Bi6Se4S2Te3 [Cm]
functional: r2SCAN
remark: doubtful: it includes the strain energy of another functional's geometry
ΔHf: -0.33 eV atom⁻¹

Cu2HgPbS2Te2 [Fmm2]
functional: SG4
ΔHf: -0.07 eV atom⁻¹

TiVO4 [Pmc2_1]
functional: PBEsol
ΔHf: -2.68 eV atom⁻¹

CaNb2Se6 [C2/m]
functional: LDA
remark: doubtful: it includes the strain energy of another functional's geometry
ΔHf: -0.78 eV atom⁻¹

InYAl2N4 [P3m1]
functional: MACE-MPA-0 (machine-learned potential)
ΔHf: -0.93 eV atom⁻¹

SnHf2S2Se4 [P3m1]
functional: LDA
remark: doubtful: it includes the strain energy of another functional's geometry
ΔHf: -1.08 eV atom⁻¹

Na2SnBr4 [Cmmm]
functional: HSE06
remark: doubtful: it includes the strain energy of another functional's geometry
ΔHf: -1.36 eV atom⁻¹

In4GaAs3Sb2 [Imm2]
functional: PBEsol
ΔHf: -0.01 eV atom⁻¹

TaPd7 [I4/mmm]
functional: AM05
remark: doubtful: it includes the strain energy of another functional's geometry
ΔHf: -0.34 eV atom⁻¹

Cs4Ag2PBi [Amm2]
functional: r2SCAN+rVV10
ΔHf: -0.43 eV atom⁻¹

CsRb2Au3Sb2 [R-3m]
functional: HSE06
ΔHf: -0.53 eV atom⁻¹

Sc2SnGeO5 [P3m1]
functional: revTPSS
remark: doubtful: it includes the strain energy of another functional's geometry
ΔHf: -2.20 eV atom⁻¹